Computed values

An N atom (in C6H16N2Zr; bonded to 2 C and Zr; one of 2 alike) of the adsorbed product of the step O-H* + O-Zr(NEtMe)3* → (O)2Zr(NEtMe)2* + HNEtMe (earlier: Zr(NEtMe)4 binds at O-H and loses NEtMe as HNEtMe) on OH-terminated amorphous InGaZnO4 (6.9 OH nm⁻²) (coverage 0.86 per nm²) was studied in r²SCAN+rVV10 (remark: one small patch, and a learned potential made the glass; the surface is metastable, as it has a lower form; the product may have lower forms), where its internuclear distance of the nitrogen-carbon bond equals 1.45 Å, its internuclear distance of the nitrogen-zirconium bond equals 2.09 Å and its height h above the top non-H atom of the adsorbate-free slab equals 1.0 Å. Within r²SCAN+rVV10, an N atom (in C6H14N; bonded to 2 C, and to Al of the surface) of the adsorbed product of the step SiH3(NiPr2) → SiH3* + NiPr2* on clean Al(111) (coverage 0.91 per nm²) (remark: the product may have lower forms) is found to have an internuclear distance of the nitrogen-carbon bond of 1.47 Å, a length of the N-Al bond to the substrate of 1.84 Å and a height h above the top non-H atom of the adsorbate-free slab of 2.6 Å. An N atom (in C12H31MoN4, which has no bond to the surface; bonded to 2 C and Mo) of reacted Mo(NtBu)2(NMe2)2 (turned into C12H31MoN4 (with H from the slab, with no bond to the surface)) on H-covered Ru(0001) (θ = 1 ML, fcc sites) (coverage 0.63 per nm²) was studied in r²SCAN+rVV10 (remark: other products may be lower), where its internuclear distance of the nitrogen-carbon bond equals 1.45 Å, its internuclear distance of the nitrogen-molybdenum bond equals 1.93 Å and its height h above the top non-H atom of the adsorbate-free slab equals 3.9 Å. An N atom (in C2H6N; bonded to 2 C, and to Ta of the surface) of reacted Sn(NMe2)4 (split into C6H18N3Sn (on Ta) and C2H6N (on Ta)) on adsorbate-free cubic-phase TaN(100) with structural distortion (coverage 0.65 per nm²) was studied in r²SCAN+rVV10 (remark: the thin slab distorts; the surface is metastable, as it has a lower form; other products may be lower), where its internuclear distance of the nitrogen-carbon bond equals 1.45 Å, its length of the N-Ta bond to the substrate equals 2.03 Å and its height h above the top non-H atom of the adsorbate-free slab equals 1.6 Å. Within r²SCAN+rVV10, an N atom (in C12H30N4W; bonded to C and W) of reacted W(NtBu)2(NMe2)2 (turned into C12H31N4OW (with OH from the slab, on Hf and O)) on hydroxylated m-HfO2(-111) slab with 2.3 singly coordinated and 2.3 bridge-bonded OH groups per nm² of surface (coverage 0.57 per nm²) (remark: other products may be lower) is found to have an internuclear distance of the nitrogen-carbon bond of 1.44 Å, an internuclear distance of the nitrogen-tungsten bond of 1.75 Å and a height h above the top non-H atom of the adsorbate-free slab of 2.7 Å. An N atom (bonded to 2 C and Hf; one of 3 alike) of intact adsorbed Hf(NMe2)4 on AlN(10-10), with one F on each top Al and one H on each top N (coverage 1.08 per nm²) was studied in r²SCAN+rVV10, where its internuclear distance of the nitrogen-carbon bond equals 1.45 Å, its internuclear distance of the nitrogen-hafnium bond equals 2.03 Å and its height h above the top non-H atom of the adsorbate-free slab equals 3.3 Å. An N atom (bonded to 2 C and Ti, and to W of the surface; one of 3 alike) of intact adsorbed Ti(NMe2)4 on clean W(110) (coverage 0.88 per nm²) was studied in r²SCAN+rVV10 (remark: at best metastable, as a reacted form is lower), where its internuclear distance of the nitrogen-carbon bond equals 1.47 Å, its internuclear distance of the nitrogen-titanium bond equals 2.07 Å, its length of the N-W bond to the substrate equals 2.24 Å and its height h above the top non-H atom of the adsorbate-free slab equals 2.4 Å. Within r²SCAN+rVV10, an N atom (bonded to 2 C and Si) of intact adsorbed SiMe2(NMe2)2 on bare Si0.5Ge0.5(100) slab with surface dimers buckled in a p(2 × 2) pattern (coverage 0.82 per nm²) (remark: one random arrangement of the alloy; at best metastable, as a reacted form is lower) is found to have an internuclear distance of the nitrogen-carbon bond of 1.45 Å, an internuclear distance of the nitrogen-silicon bond of 1.72 Å and a height h above the top non-H atom of the adsorbate-free slab of 4.0 Å.